Computed values

| Formula | System | Method | Remark | Result |
|---|---|---|---|---|
| clean Si(001)-2×1, strained by −3.0% in its plane | reaction Si2H6(g) → SiH3* + SiH3* (dissociative adsorption; the two halves go to facing atoms of two dimer rows) at whichever two nearby dimer atoms give the lowest path (bare Si and bare Si), 2.22 nm² cell | r2SCAN+rVV10 | this method missed its lab check on barriers; a state with two lone dangling bonds may have a lower, spin-polarized form | ΔE‡ (from the adsorbed state) 0.54 eV; energy of the transition state above the separated reactants -0.08 eV; activation energy of the reverse reaction 1.99 eV; overall kinetic barrier (largest cumulative energy climb between any state and a later one) 0.54 eV |
| amorphous Ta2O5 with 4.7 OH per nm² | reaction C3H9OSi* + H2O → C3H10OSi + OH* at a full inhibitor layer of (dimethylamino)trimethylsilane (bound by SiMe3(NMe2) + H* → SiC3H9* + C2H7N; 3.9 per nm²), 1.27 nm² cell | ωB97M-V//r2SCAN+rVV10 | r2SCAN+rVV10 missed its lab check on layers' densities and losses; one patch of a glass that a learned potential made; the slab has a lower form | barrier height measured from the adsorbed state 1.04 eV; saddle-point energy relative to the isolated reactants 0.28 eV; reaction energy to the adsorbed products, relative to the separated reactants -0.37 eV; overall reaction energy, separated reactants to separated products 0.80 eV; desorption energy E_des of the gas-phase product 1.17 eV |
| hydroxylated α-cristobalite SiO2(101) with 4.9 single silanols per nm² | reaction O-AlCl2* + H → O-AlCl* + HCl (ligand's removal by a hydrogen atom; following O-H* + AlCl3 → O-AlCl2* + HCl; the grafted Al is bonded to one O and one OH of the surface), periodic surface cell, 1.63 nm² | HSE06-D3(BJ)//r2SCAN+rVV10 | not checked against measurements | ΔE‡ (from the adsorbed state) 1.01 eV; energy of the transition state above the separated reactants 0.98 eV; energy barrier of the reverse surface reaction, from adsorbed products 0.43 eV; overall reaction barrier, maximum energy rise from any state to a subsequent state, including product desorption 1.01 eV |
| amorphous Al2O3 film surface with an areal OH density of 7.2/nm² | reaction C2H5S* + H* → EtSH at a full inhibitor layer of ethanethiol (bound by EtSH + OH* → C2H5S* + H2O; 4.5 per nm²), simulation cell cross-section 1.11 nm² | r2SCAN+rVV10 | this method missed its lab check on layers' densities and losses; an unconfirmed saddle; one patch of a glass that a learned potential made; the slab has a lower form | activation barrier 0.85 eV |